First-principles data

Calculations on La3InO3 (C2/m, #12) with DFT (r2SCAN) yield a Fermi-level density of states of 0.16 per eV per atom.
With DFT (r2SCAN), we obtain for Y5Pd2Ga (I4/mcm, #140) a Fermi-level density of states of 0.96 per eV per atom.
With DFT (r2SCAN), we obtain for LuAuIn (P-62m, #189) a Fermi-level density of states of 0.30 per eV per atom.
With DFT (r2SCAN), we obtain for Cr2Mn3C2 (C2/c, #15) a Fermi-level density of states of 0.33 per eV per atom.
With DFT (r2SCAN), we obtain for Ru5CuGa6 (Immm, #71) a Fermi-level density of states of 0.34 per eV per atom.
With DFT (r2SCAN), we obtain for Sc3RhSi3 (Pnma, #62) a Fermi-level density of states of 0.44 per eV per atom.
With DFT (r2SCAN), we obtain for SrNiP (P213, #198) a Fermi-level density of states of 0.31 per eV per atom.
Calculations on NiPd6Al (Cmmm) with DFT (r2SCAN) yield a Fermi-level density of states of 0.60 per eV per atom.
With DFT (r2SCAN), we obtain for Li8LuO6 (R-3) a Fermi-level density of states of 0.44 per eV per atom.
Calculations on Mn4ZnSiC2 (P-6m2, #187) with DFT (r2SCAN) yield a Fermi-level density of states of 0.11 per eV per atom.
Calculations on Ca6SiBi2 (P-62m, #189) with r2SCAN+rVV10 yield a Fermi-level density of states of 0.55 per eV per atom.
Calculations on B2 TiCo with DFT (r2SCAN) yield a Fermi-level density of states of 0.58 per eV per atom.
With DFT (r2SCAN), we obtain for La2Fe3B5 (C2, #5) a Fermi-level density of states of 0.39 per eV per atom.
Calculations on Y6Ag2Ge (P-62m, #189) with DFT (r2SCAN) yield a Fermi-level density of states of 0.67 per eV per atom.
Calculations on Ba2MgIn3Al4 (P-4m2, #115) with DFT (r2SCAN) yield a Fermi-level density of states of 0.26 per eV per atom.
Calculations on Sc8FeGa3 (P63mc) with DFT (r2SCAN) yield a Fermi-level density of states of 0.67 per eV per atom.
With DFT (r2SCAN), we obtain for Hf2TiRu3 (P4/mmm, #123) a Fermi-level density of states of 0.20 per eV per atom.
With DFT (r2SCAN), we obtain for NiAg2Zn3 (Cmmm) a Fermi-level density of states of 0.34 per eV per atom.
Calculations on Hf2Ir5Si3 (Cmc21, #36) with DFT (r2SCAN) yield a Fermi-level density of states of 0.31 per eV per atom.
With DFT (r2SCAN), we obtain for Nb3Mn3C (I41md, #109) a Fermi-level density of states of 0.46 per eV per atom.
Calculations on Sc8FeBi2 (Immm, #71) with DFT (r2SCAN) yield a Fermi-level density of states of 0.74 per eV per atom.
Calculations on ScHf2Ru3 (P-3m1, #164) with DFT (r2SCAN) yield a Fermi-level density of states of 0.27 per eV per atom.
With r2SCAN+rVV10, we obtain for Ag8AuTe6 (R-3, #148) a Fermi-level density of states of 0.38 per eV per atom.
With DFT (r2SCAN), we obtain for Cr4P3 (Cmcm) a Fermi-level density of states of 0.51 per eV per atom.